aqueous half-reaction [Co(HO2)(H2O2)(O2)(H2O)3] + e⁻ ⇌ [Co(HO2)3(H2O)3]⁻, ligand, in any protonation state: peroxide / r2SCAN-D4/SMD//B3LYP-D4 with 12 explicit outer waters (remark: the method's mean absolute error on like measurements is 0.30 V; a ligand is largely a radical, so the oxidation state is only formal) / standard half-cell reduction potential versus SHE: 0.77 V